Computed values

When trigonal TiVW (space group No. 156) is calculated with GGA-PBEsol, the bulk modulus B is 202 GPa.
When tetragonal TiPtPd2 (space group No. 123) is calculated with GGA-PBEsol, the bulk modulus B is 228 GPa.
We ran r²SCAN on Ti2CN4 (space group P-3m1) and found that its bulk modulus B is 187 GPa.
We ran Stillinger-Weber (force field) on Cd4HgS4Te (space group I-4m2) and found that its bulk modulus B is 58 GPa.
We ran MACE-MPA-0 (machine-learned potential) on orthorhombic Sc2FeRuIn2 (space group No. 38) and found that its bulk modulus B is 97 GPa.
We ran PET-OMAD-S (machine-learned potential) on tetragonal HfPd2Si2 (space group No. 139) (remark: doubtful: the cell is unstable against strain in DFT) and found that its bulk modulus B is 175 GPa.
We ran r²SCAN on half-Heusler TiPtGe and found that its bulk modulus B is 168 GPa.
When tetragonal Hg8SeTe7 (space group No. 111) is calculated with GGA-PBEsol, the bulk modulus B is 43 GPa.